Simulation summary

AcLaRu4 in F-43m by r2SCAN → volumetric mass density 10.83 g/cm^3, E_hull (compound itself excluded from the hull) 119 meV/atom, E_coh 5.45 eV per atom, DOS at the Fermi level 1.35 per eV per atom
Br2NbO in C2/m by r²SCAN+D4 → volumetric mass density 4.83 g/cm^3
C2CuLa in Amm2 by r²SCAN+rVV10 → volumetric mass density 6.54 g/cm^3, E_hull (compound itself excluded from the hull) 170 meV/atom, E_coh 6.03 eV per atom, DOS at the Fermi level 0.23 per eV per atom
tetragonal InLiO2 by r2SCAN → volumetric mass density 5.86 g/cm^3, E_hull (compound itself excluded from the hull) -44 meV/atom, E_coh 4.36 eV per atom
InTiO3 in P-31m by r2SCAN → volumetric mass density 4.49 g/cm^3, E_hull (compound itself excluded from the hull) 19 meV/atom, E_coh 5.72 eV per atom
GaB2F7 in P1 by r²SCAN+D4 → volumetric mass density 2.76 g/cm^3
ThOF in F-43m by r²SCAN+rVV10 → volumetric mass density 9.72 g/cm^3, E_coh 7.04 eV per atom, DOS at the Fermi level 0.639 per eV per atom
BF6K2Na in I-42m by r2SCAN → volumetric mass density 2.50 g/cm^3, E_coh 4.50 eV per atom
K2NaBAs2 in Immm by r²SCAN+rVV10 → volumetric mass density 2.49 g/cm^3, E_coh 3.00 eV per atom
B16Li5NdO28 in P1 by r2SCAN → volumetric mass density 2.78 g/cm^3, E_hull (compound itself excluded from the hull) 41 meV/atom
HLi5 in I4/mmm by r2SCAN → volumetric mass density 0.61 g/cm^3, E_coh 1.80 eV per atom, DOS at the Fermi level 0.415 per eV per atom
TlHg5Cl11 in C2/m by r²SCAN+rVV10 → volumetric mass density 5.85 g/cm^3, E_hull (compound itself excluded from the hull) -2 meV/atom, E_coh 2.10 eV per atom
GeNb2Ta in P42/mmc by r2SCAN → volumetric mass density 10.70 g/cm^3, E_hull (compound itself excluded from the hull) 94 meV/atom, E_coh 6.47 eV per atom, DOS at the Fermi level 0.97 per eV per atom
BiLiO2 in Ibam by r2SCAN → volumetric mass density 7.17 g/cm^3, E_hull (compound itself excluded from the hull) 6 meV/atom, E_coh 3.98 eV per atom
SSiTh in P4/nmm by r2SCAN → volumetric mass density 7.32 g/cm^3, E_hull (compound itself excluded from the hull) 11 meV/atom, E_coh 6.01 eV per atom, DOS at the Fermi level 0.19 per eV per atom; vs expt.: SSiTh (tetragonal, P4/nmm): density 7.42 g/cm³ (powder, calculated from X-ray cell)